First-principles data

Cl/Si(100) at a coverage of 10.2 atoms/nm² (starting from the clean p(2×2) buckled-dimer surface), one impact of a neutral 25 eV Ar atom, incident along the normal, aimed at a point 0.1 Å from the middle of the widest gap between the top atoms, on a line that passes 0.29 Å from Cl 1.1 Å below the top and 0.60 Å from Si 3.0 Å below the top, slab at 0 K; DFT-r2SCAN (remark: not checked against measurements; one trajectory, not a mean); reaction energy for initial slab + free projectile → relaxed slab + outgoing species at rest: 4.35 eV
fluorinated m-HfO2(-111) slab with F coverage of 18.3 nm⁻², one impact of a neutral 35 eV Ar atom, incident along the normal, aimed at a point 0.1 Å from the middle of the widest gap between the top atoms, on a line that passes 1.73 Å from F 1.0 Å above the top and 1.85 Å from F 0.3 Å above the top, slab at 0 K; r2SCAN+rVV10 on r2SCAN geometries (remark: not checked against measurements; one trajectory, not a mean; too near zero to tell its sign); reaction energy for initial slab + free projectile → relaxed slab + outgoing species at rest: 0.06 eV